First-principles data

Within hybrid DFT (HSE06), Mg on Al's site next to Zr on Al's site in wurtzite AlN (P63mc) (charge +1, spin 1/2, about Cs symmetry, nucleus: Al with 4 N at 1.87 to 1.91 Å, 1.91 Å from the atom with the most spin) is found to have a quadrupole coupling constant CQ(²⁷Al) of 5.54 MHz, an electric field gradient asymmetry parameter of 0.43, an atomic spin population (Voronoi partitioning) of -0.004 electrons, a Ns↑ − Ns↓ in the atom's PAW sphere of -0.003 electrons, a p-projected spin magnetization within the atom's PAW sphere of -0.005 electrons and an integrated d spin density inside the atomic PAW sphere of 0.004 electrons.